Computed values

fluorinated wurtzite ZnO(10-10) slab, 11.9 F per nm², I atom (in H2ISi; bonded to Si) of reacted SiH2I2 (split into FH2ISi (with F from the slab, with no bond to the surface) and I (on Zn)), θ = 0.75 nm⁻²
functional: PBEsol ΔSCF on r²SCAN+rVV10 geometries
remark: not checked against measurements; the surface is metastable, as it has a lower form; other products may be lower
E_B(I 3d5/2) − E_B(I 3d5/2, I bonded to Si in SiH2I2 gas): -0.38 eV

bare NiSi(010), in the setting Pnma, whose b is the shortest axis, I atom (bonded to 2 Ni of the surface) of reacted HfI4 (split into HfI2 (on Ni and Si), I (on Ni) and I (on Si)), coverage 0.89 per nm²
functional: r²SCAN ΔSCF on r²SCAN+rVV10 geometries
remark: not checked against measurements; the thin slab distorts; the surface is metastable, as it has a lower form; other products may be lower
ΔBE(I 3d5/2) vs. I bonded to Hf in HfI4(g) (adsorbate-free surface work function Φ added): -2.72 eV
I 3d5/2 BE shift, initial-state part (adsorbate-free surface WF added, reference: I bonded to Hf in gas-phase HfI4): -0.19 eV
I 3d5/2 BE shift due to final-state effects, referenced to I bound to Hf in HfI4 vapor (WF of the adsorbate-free surface added to the BE): -2.53 eV

bare (111)-oriented rhodium surface, I atom (bonded to Ti, and to 3 Rh of the surface; one of 3 alike) of intact adsorbed TiI4, θ = 1.01 nm⁻²
functional: r²SCAN ΔSCF on r²SCAN+rVV10 geometries
remark: not checked against measurements; partly dissociated, with a bond stretched by over 18%; at best metastable, as a reacted form is lower
core-level I 3d5/2 binding-energy shift (relative to I bonded to Ti in gaseous titanium tetraiodide, after adding the adsorbate-free surface's work function): -1.11 eV
initial-state part of the I 3d5/2 shift (relative to I bonded to Ti in gaseous titanium tetraiodide, after adding the adsorbate-free surface's work function): 1.36 eV
final-state (screening) part of the I 3d5/2 shift (relative to I bonded to Ti in gaseous titanium tetraiodide, after adding the adsorbate-free surface's work function): -2.47 eV

bare CoSi2(111), ending in a Si-Co-Si trilayer, I atom (bonded to Ti) of intact adsorbed TiI4, coverage 0.91 per nm²
functional: PBEsol ΔSCF on r²SCAN+rVV10 geometries
remark: not checked against measurements; partly dissociated, with a bond stretched by over 18%; at best metastable, as a reacted form is lower
core-level I 3d5/2 binding-energy shift (relative to I bonded to Ti in gaseous titanium tetraiodide, after adding the adsorbate-free surface's work function): -1.83 eV

fluorine-terminated anatase TiO2(101) (5.2 terminal F/nm², 5.2 bridging F/nm²), I atom (bonded to Ti of the surface) of reacted SiH2I2 (split into FH2ISi (with F from the slab, with no bond to the surface) and I (on Ti)), θ = 0.86 nm⁻²
functional: r²SCAN ΔSCF on r²SCAN+rVV10 geometries
remark: not checked against measurements; other products may be lower
E_B(I 3d5/2) − E_B(I 3d5/2, I bonded to Si in SiH2I2 gas): -0.99 eV
initial-state contribution to the I 3d5/2 core-level shift relative to I bonded to Si in gas-phase SiH2I2: 0.89 eV
final-state contribution to the I 3d5/2 core-level shift relative to I bonded to Si in gas-phase SiH2I2: -1.88 eV

amorphous SiO2 with 4.1 OH per nm², I atom (in a molecule with no bond to the surface; bonded to Si; one of 4 alike) of intact adsorbed SiI4, coverage 0.69 per nm²
functional: r²SCAN ΔSCF on r²SCAN+rVV10 geometries
remark: not checked against measurements; one small patch, and a learned potential made the glass; the surface is metastable, as it has a lower form
E_B(I 3d5/2) − E_B(I 3d5/2, I bonded to Si in SiI4 gas): -0.66 eV
initial-state contribution to the I 3d5/2 core-level shift relative to I bonded to Si in gas-phase SiI4: -0.05 eV
final-state contribution to the I 3d5/2 core-level shift relative to I bonded to Si in gas-phase SiI4: -0.61 eV

(111) face of TiN with NH filling all positions of the missing next nitrogen layer, I atom (bonded to Hf; accepting an H bond from N; one of 4 alike) of intact adsorbed HfI4, θ = 1.08 nm⁻²
functional: PBEsol ΔSCF on r²SCAN+rVV10 geometries
remark: not checked against measurements; an idealized termination
ΔBE(I 3d5/2) vs. I bonded to Hf in HfI4(g) (adsorbate-free surface work function Φ added): -5.10 eV

Ir(111), with a quarter layer of O in fcc hollows (2×2), I atom (in I3Ti; bonded to Ti) of reacted TiI4 (split into I3Ti (on Ir and O) and I (on Ir)), coverage 0.98 per nm²
functional: PBEsol ΔSCF on r²SCAN+rVV10 geometries
remark: not checked against measurements; other products may be lower
core-level I 3d5/2 binding-energy shift (relative to I bonded to Ti in gaseous titanium tetraiodide, after adding the adsorbate-free surface's work function): -1.86 eV

clean (100) facet of the cubic polymorph of TaN (distorted structure), I atom (bonded to Hf, and to Ta of the surface; one of 4 alike) of intact adsorbed HfI4, θ = 0.65 nm⁻²
functional: PBEsol ΔSCF on r²SCAN+rVV10 geometries
remark: not checked against measurements; the thin slab distorts; the surface is metastable, as it has a lower form; the slab is probably too thin, so it may be 0.4 eV off
ΔBE(I 3d5/2) vs. I bonded to Hf in HfI4(g) (adsorbate-free surface work function Φ added): -2.43 eV

gaseous germanium tetraiodide (GeI4), I atom (bonded to Ge; one of 4 alike), isolated, in vacuum
functional: all-electron r²SCAN ΔSCF on r²SCAN+rVV10 geometries
E_B(I 3d5/2) − E_B(I 3d5/2, I bonded to H in HI gas): -1.04 eV